Simulation summary

ScHf3Zr2(11-21) slab (No. 189) by r²SCAN → E_surf 1.81 J/m2
ordered CdSnSb0.5As1.5 (No. 5), vanadium atom occupying a tin lattice site by the study of a defect (r2SCAN+rVV10, against HSE06's band edges) → E_f(defect) at EF = (EV + EC)/2 for the most favorable chemical potentials 1.59 eV, defect formation energy E_f (most stable site, EF at mid-gap, growth conditions favoring the defect) 1.59 eV